When a surface S atom (bonded to 3 Zn; level with the surface's top heavy atom; one of 6 alike) of bare zinc-blende ZnS(110) is calculated with r²SCAN ΔSCF on r²SCAN+rVV10 geometries (remark: its lab check passed, but had no case like this), the S 2p3/2 core-electron binding energy (CEBE) relative to vacuum after calibration to a single measured line is 166.89 eV, the S 2p3/2 BE shift from the substrate signal is -0.20 eV, the initial-state S 2p3/2 chemical shift referenced to the substrate signal is -0.43 eV and the S 2p3/2 final-state shift vs. the substrate line is 0.23 eV. We ran rev-vdW-DF2 on the band of the Mo-C stretch of C bonded to Mo and O (mixed with the skeletal bend at C bonded to Mo and O; the higher in wavenumber of 2 such; one mode per cell) at the reacting site after the step Mo(CO)6 → Mo(CO)5* + CO on (101)-oriented alpha-cristobalite SiO2 with 4.9 Q3 Si-OH surface sites per nm² (A_cell = 1.6 nm²) (remark: not checked against measurements; the product may have lower forms) and found that its IR intensity per cell with the field normal to the surface is 0.1 km/mol. We ran CCSD(T)//ωB97X-D3(BJ) on the OsOF2 + O channel of gas-phase OsO2F2 dissociation (remark: not checked against measurements; some of this molecule's thresholds have a large triples correction) and found that its BDE(0 K) is 4.68 eV. When a Ga atom (bonded to 4 O at 1.84 to 1.85 Å) in low-density non-crystalline InGaZnO4 (mass density 5.53 g/cm³) (non-defective cell, melt-quench realization 3) is calculated with r²SCAN with semicore states (remark: such values missed their lab check; a learned potential made the glass), the C_Q (e²qQ/h) of ⁷¹Ga is 13.6 MHz. We ran DFT (r2SCAN) on the Zn_i defect in ordered Hf0.5Zr0.5O2 (#2) (alloy with ordered site occupancies) and found that its net atomic charge of Zn from Bader analysis, defect charge state +2 is 1.24 e and its net atomic charge of Zn from Bader analysis, defect charge state 0 is 0.44 e. We ran harmonic transition-state theory on r²SCAN+rVV10//rev-vdW-DF2 on the reaction Ru(acac)3* → Ru(acac)2* + acac* on Ru(10-11) (acac: acetylacetonate) (remark: the same calculation in rev-vdW-DF2 missed its lab check on barriers) and found that its log10 of the reverse rate coefficient in s⁻¹ per surface site at 300 °C, for unit coverages of the reacting species is 0.0 and its log10 γ at 300 °C, γ = reaction probability per gas-surface collision is 0.0. When a free-standing (112) film of 8 cation layers cut from tetragonal (P42/nmc) HfO2 (indexed on a 3.6 × 3.6 × 5.2 Å cell, with 3 H2O taken up on each face per 36 Å² cell) is calculated with r²SCAN+rVV10 (remark: not checked against measurements; it may have no barrier to the lower form; only metastable), the avg. cation Bader charge, cation layer no. 1 from surface, avg. of both faces is 2.66 e, the avg. cation Bader charge, cation layer no. 2 from surface, avg. of both faces is 2.67 e, the avg. cation Bader charge, cation layer no. 3 from surface, avg. of both faces is 2.67 e and the avg. cation Bader charge, cation layer no. 4 from surface, avg. of both faces is 2.67 e. When a C atom (in C8H10O2Ru; bonded to 2 H, C and Ru; one of 2 alike) of reacted tricarbonyl(2,3-dimethylbutadiene)ruthenium (split into C8H10O2Ru (on Mo and O) and CO (on Mo)) on Mo(110) surface with a 1/2 ML (2×1) oxygen overlayer in threefold sites (coverage = 0.89/nm2) is calculated with r²SCAN ΔSCF on r²SCAN+rVV10 geometries (remark: not checked against measurements; other products may be lower), the core-level C 1s binding-energy shift (relative to C bonded to 2 H, C and Ru in gaseous Ru(dmbd)(CO)3, after adding the adsorbate-free surface's work function) is -0.87 eV, the initial-state part of the C 1s shift (relative to C bonded to 2 H, C and Ru in gaseous Ru(dmbd)(CO)3, after adding the adsorbate-free surface's work function) is 1.33 eV and the final-state (screening) part of the C 1s shift (relative to C bonded to 2 H, C and Ru in gaseous Ru(dmbd)(CO)3, after adding the adsorbate-free surface's work function) is -2.20 eV. When dimethylbis(methylcyclopentadienyl)hafnium adsorbed on a full inhibitor layer of aniline (bound by aniline → C6H6N* + ½ H2; 2.0 per nm²) on clean W(110) (at a gas pressure of 10 Pa, in a 1.48 nm² simulation cell) is calculated with transition-state theory on r²SCAN+rVV10 (remark: not checked against measurements; with estimated vibrations), the log10(equilibrium coverage) of the molecularly adsorbed species at 250 °C, as a fraction of sites and with reactions neglected is -4.5. We ran r²SCAN+rVV10 on MoOCl4 adsorbed on Si0.5Ge0.5(100)-(2×1), with one H on each dimer atom (coverage 0.82 per nm², intact) (remark: the gap nearly closes, so it's sensitive to the cell and method; one random arrangement of the alloy) and found that its Bader net charge on the adsorbed molecule or its fragments is -0.48 e, its change in vacuum level on adsorption is 1.25 eV and its magnitude of the net Hirshfeld spin moment on the adsorbate is 0.48 μB. When the gas-phase ion-pair formation e⁻ + InMe(OAc) → In(OAc)⁺ + CH3⁻ + e⁻ is calculated with B2GP-PLYP-D3(BJ)//ωB97X-D3(BJ) (remark: not checked against measurements), the E_th (thermochemical, 0 K) is 9.51 eV. We ran transition-state theory on HSE06-D3(BJ)//r²SCAN+rVV10 on the etch step (*Si)(*SiH)SiCl2 + Cl2(g) → (*SiH)SiCl3 + *SiCl (Cl2 breaking the Si-Si back bond; once the site has reacted with 1 HCl) on slab of Si(110) whose top-layer atoms are each capped with one H (1.25 nm² slab model) (remark: r2SCAN+rVV10 missed its lab check on barriers; a lower path may exist) and found that its log10 reaction rate (s⁻¹ per free site, from gas, 1 Torr, 25 °C) is -15.9, its log10 reaction rate (s⁻¹ per free site, from gas, 1 Torr, 250 °C) is -8.0, its log10 reaction rate (s⁻¹ per free site, from gas, 1 Torr, 600 °C) is -3.6, its log10(k/s⁻¹) for barrier crossing from the adsorbed state at 25 °C is -9.8, its log10(k/s⁻¹) for barrier crossing from the adsorbed state at 250 °C is -0.5 and its log10(k/s⁻¹) for barrier crossing from the adsorbed state at 600 °C is 4.5. We ran PBEsol ΔSCF on r²SCAN+rVV10 geometries on a Hf atom (in H2HfO2; bonded to 2 O, and to 3 O of the surface) of the adsorbed product of the step O-H* + O-Hf(OH)3* → (O)2Hf(OH)2* + H2O (earlier: HfCl4 binds at O-H and loses Cl as HCl, then H2O replaces the grafted group's Cl with OH, releasing HCl (three times)) on hydroxylated α-Al2O3(0001), with 15.3 bridging OH per nm² (coverage 0.73 per nm²) (remark: not checked against measurements; the product may have lower forms; less sure for a transition metal in a compound) and found that its E_B(Hf 4f7/2) − E_B(Hf 4f7/2 of Hf bonded to 4 Cl in gas-phase HfCl4) is -4.06 eV. We ran ωB97X-D3(BJ) on gaseous SiH2(NCO)⁻ (singlet, anion of: dihydrido(isocyanato)silicon) and found that its Hirshfeld charge of the silicon atom is -0.20 e, its partial charge per H atom (Hirshfeld) is -0.15 e and its Hirshfeld charge on the isocyanato ligand is -0.49 e. When a surface Zr atom (bonded to 6 O, and to F of the adsorbate; 1.7 Å below the adsorbate-free surface's top heavy atom; one of 3 alike) beside reacted NF3 (split into NO (with O from the slab, with no bond to the surface) and 3 × F (on Zr)) on monoclinic ZrO2(-111) hydroxylated to 4.5 bridged OH groups/nm² (coverage = 0.75/nm2) is calculated with PBEsol ΔSCF on r²SCAN+rVV10 geometries (remark: its lab check passed, but had no case like this; other products may be lower; less sure for a transition metal in a compound), the Zr 3d5/2 BE shift from the substrate signal is 0.24 eV. When H2F3⁻-mediated Si–N bond breaking in the Si(NH2)2(OH)-NHSiH3 cluster model of silicon nitride in water (3 added explicit waters, c(etchant) = 1 mol/L, along the associative path) is calculated with r²SCAN-D4/SMD//B3LYP-D4 (remark: this method missed its lab check; the change with temperature is unreliable; probably overstates the barrier, as another protonated group would leave first; ωB97M-V's Si-N barriers are far below those from measured etch rates), the log10 of the reaction rate per bond in 1/s from the Eyring equation at 80 °C with 1 M etchant is 6.6. We ran HSE06-D3//r²SCAN+rVV10 on SiMe3Cl adsorbed on bare β-Si3N4(0001) (adsorbed without dissociation, 0.67/nm²) (remark: not checked against measurements; the surface is metastable, as it has a lower form; at best metastable, as a reacted form is lower in r2SCAN+rVV10) and found that its adsorption energy E_ads (negative = exothermic) is -1.44 eV.